First-principles data

compound, symmetry, system, theory, ΔE_f [eV]
SbTe5, P2/m, "neutral vacancy on the tellurium sublattice (next to 6 Te), 48-site supercell, μ_Sb at the Sb-rich limit", PET-MAD-S 1.6 (machine-learned potential), 0.98